Simulation summary

According to DFT-HSE06, AuHfNi4 [F-43m, #216] has a min. optical phonon freq. at Γ (imag. as negative) of 122.9 cm^-1.

According to PET-OMat-S (machine-learned potential), CoMnNbPt [Pmmm, #47] has a min. optical phonon freq. at Γ (imag. as negative) of 119.4 cm^-1.

According to DFT-r2SCAN, ScGaN2 [R-3m] (on the lattice of InGaN2) has a min. optical phonon freq. at Γ (imag. as negative) of 118.6 cm^-1.

At the CHGNet 0.3.0+D3(BJ) (machine-learned potential) level, C4H11NO2 [P21/c, #14] (at 3 GPa) shows a min. optical phonon freq. at Γ (imag. as negative) of 51.61 cm^-1.

According to DFT-PBEsol, Cl3CuNa2 [I4/mmm, #139] has a min. optical phonon freq. at Γ (imag. as negative) of -99.75 cm^-1, an average high-frequency dielectric constant of 3.682 and a polarization-averaged long-wavelength refractive index of 1.919.

According to vdW-DF, NiAl3 [Pmmm] (+1.6% biaxial strain in the (001) plane) has a min. optical phonon freq. at Γ (imag. as negative) of 108.6 cm^-1.

At the PET-OMat-S+D3(BJ) (machine-learned potential) level, Al2As5In4P [P3m1, #156] shows a min. optical phonon freq. at Γ (imag. as negative) of 29.04 cm^-1.

At the PET-OMat-S (machine-learned potential) level, CInNb3 [Cmcm, #63] shows a min. optical phonon freq. at Γ (imag. as negative) of 90.79 cm^-1.